Simulation summary

At the DD-PBE0 on HSE06 geometries level, an In_Ga-B_Ga pair in hexagonal GaN (charge +1, spin 1/2, about C1 symmetry, nucleus: Ga with 4 N at 1.93 to 1.95 Å, 1.93 Å from the atom with the most spin, the higher in isotropic coupling's size of 2 such) shows a quadrupole coupling eQVzz/h of ⁶⁹Ga of 13.0 MHz and a net spin on the atom (in its Voronoi cell) of -0.004 electrons.

At the hybrid DFT (HSE06) level, a Li_Ga-F_O pair in monoclinic Ga2O3 (charge 0, spin 1/2, on the Ga site with 4 O at a mean 1.84 Å and the O site with 3 Ga at a mean 1.91 Å, about C1 symmetry, nucleus: Ga with 4 O at 1.82 to 1.86 Å, 3.31 Å from the atom with the most spin) shows a quadrupole coupling eQVzz/h of ⁶⁹Ga of 16.4 MHz, a field-gradient asymmetry η of 0.63, a net spin on the atom (in its Voronoi cell) of -0.002 electrons, a net s spin on the atom (in its PAW sphere) of -0.001 electrons, a net p spin on the atom (in its PAW sphere) of -0.001 electrons and a net d spin on the atom (in its PAW sphere) of 0.001 electrons.